Formula & Space group & System & Method & Remark & Calculated band gap [eV] & experimental value \\
\hline
GaAl2BN4 & Pmm2 & - & GW (G0W0@PBE) & - & 3.99 & - \\
BeO & Fm-3m & - & PBE0 & - & 10.91 & BeO (wurtzite, P63mc): band gap = 10.59 eV \\
wurtzite GaAs & P6$_3$mc & - & r2SCAN+D3(BJ) & - & 1.08 & GaAs (phase not stated): band gap = 1.43 eV (E0 gap) \\
BaLiAs & P-6m2 & -2.4% biaxial strain in the (0001) plane & GW (G0W0@PBEsol) & - & 1.00 & - \\
RuPd$_3$ & Pm-3m & - & PW91 & - & 0.00 & - \\
CuLaO$_3$ & Pm-3m & started as Pm-3m & r2SCAN+D4 & - & 0.00 & - \\
Sn$_2$V$_2$S$_7$Se & Cm & no spin & vdW-DF-cx & - & 0.00 & - \\
In$_4$AsN$_3$ & P-43m & +1.5% uniaxial strain along [111] & r2SCANh & doubtful: the k-mesh, or the interpolation on it, may be too coarse & 0.25 & - \\